DFT results

Within GGA-PBEsol, Mg2 S1 Se1 (space group P-4m2, tetragonal) (biaxially strained by +2% in the (001) plane) is found to have an out-of-plane strain ε_⊥ for the (001) orientation of -3.075 %. Within GGA-PBE, Nb1 O8 Si2 Y1 (space group I-4, tetragonal) (biaxially strained by -2.4% in the (001) plane) is found to have an out-of-plane strain ε_⊥ for the (001) orientation of 2.557 %. Nb3V2N5 (space group I4/mmm) (-0.5% biaxial strain in the (001) plane) was studied in GGA-PBEsol, where its out-of-plane strain ε_⊥ for the (001) orientation equals 0.364 %. Within rev-vdW-DF2, Cu1 O2 Pb1 (space group P4/nmm, tetragonal) (biaxially strained by -0.8% in the (001) plane) is found to have an out-of-plane strain ε_⊥ for the (001) orientation of 0.853 %. Within GGA-PBEsol, Ge1 N8 Si5 (space group I-4, tetragonal) (biaxially strained by +1% in the (001) plane) is found to have an out-of-plane strain ε_⊥ for the (001) orientation of -1.109 %. Ca2 N2 Zn1 (space group I4/mmm, tetragonal) (biaxially strained by +0.8% in the (001) plane) was studied in GGA-PBEsol, where its out-of-plane strain ε_⊥ for the (001) orientation equals -0.287 %. Na5CoSO2 (space group P4/mmm) (-1% biaxial strain in the (001) plane) was studied in GGA-PBE, where its out-of-plane strain ε_⊥ for the (001) orientation equals 0.440 %. Within GGA-PBEsol, La2 Mg1 Ni2 (space group P4/mbm, tetragonal) (biaxially strained by -1% in the (001) plane) is found to have an out-of-plane strain ε_⊥ for the (001) orientation of 1.127 %.